First-principles data

| compound | space group | case | method | remark | formation energy [eV] |
|---|---|---|---|---|---|
| KEuSiS₄ | P2₁/m, #11 | neutral Si vacancy, 28-atom cell, from the pure elements | GGA-PBEsol | - | 3.45 |
| Ta₅Ti₃C₈ | C2/m, #12 | neutral C vacancy (site 3 of 3), 32-atom cell, from the pure elements | vdW-DF3-opt1 | doubtful: it includes the strain energy of another functional's geometry | 0.83 |
| SrTiVO₅ | C2/c, #15 | neutral antisite Ti on the vanadium sublattice, 32-atom cell, from the pure elements | r²SCAN | - | -2.07 |
| Hf₅Se₄ | I4/m, #87 | neutral Hf vacancy (13-fold site), 27-atom cell, Hf-rich | HSE | doubtful: it includes the strain energy of another functional's geometry | 1.37 |
| Cd₄Hg₃Te₇ | Imm2, #44 | neutral Cd self-interstitial, 28-atom cell, from the pure elements | MACE-MPA-0+D3(BJ) (machine-learned potential) | - | 0.59 |
| GeSi₈C | Cm, #8 | neutral antisite Ge on the Si sublattice (site 3 of 8), 60-atom cell, from the pure elements | r²SCAN+SOC | doubtful: it includes the strain energy of another functional's geometry | 0.07 |
| Ba₄BiI₅ | Immm, #71 | neutral Ba vacancy (6-fold site), 30-atom cell, from the pure elements | WC | doubtful: it includes the strain energy of another functional's geometry | 4.21 |
| CoSe | P-3m1 | neutral Co interstitial, 36-atom cell, Co-rich | r²SCAN | doubtful: it includes the strain energy of another functional's geometry | 1.30 |